First-principles data

Crystal; Space group; Theory; Calculated energy gap [eV]
Fe7 Ni1; Im-3m, no. 229; RPBE; 0.0